| compound | space group | system | method | calculated smallest direct gap [eV] |
|---|---|---|---|---|
| Al2Te2ClBr | Cm | - | MS-PBEl | 2.733 |
| C2H6N4Se2 | P2_1/c | under an applied pressure of 4.5 GPa | rVV10 | 0.855 |
| C6H8N2O2 | P2_1/c | under an applied pressure of 4 GPa | DD-RSH-CAM | 4.418 |
| 3R-YCuO2 | - | (10-10) biaxial strain, ε = -2.4% | QSGW | 5.387 |